Computed values

1. thermal (plasma-free) ALD of Mo on Mo(110), MoOCl3 + CH3CH(CH3)OH chemistry, doses: 10 Pa for 2 s then 100 Pa for 10 s, with 5 s purges: a mean-field microkinetic model on r2SCAN+rVV10//rev-vdW-DF2 (worse than guessing on published processes) (remark: this model missed its lab check; saturation is unsure, as dense layers rebuild the surface; no growth of Mo; that may be false, as this functional puts deposition too far uphill; not yet steady) net Mo growth per cycle at 100 °C 0.00 atoms/nm²